Computed values

Q: What does PBEsol, quasi-harmonic to first order give for Ga<sub>2</sub>SrB<sub>2</sub>O<sub>7</sub> [Cmcm]?
A: The PBEsol coefficient of linear thermal expansion (CLTE) at 300 K, averaged over the three axes is 8.0 ×10⁻⁶ K⁻¹, the mean linear CTE (300–1000 K, PBEsol) is 9.3 ×10⁻⁶ K⁻¹ and the average Grüneisen parameter at 300 K (PBEsol) is 0.84.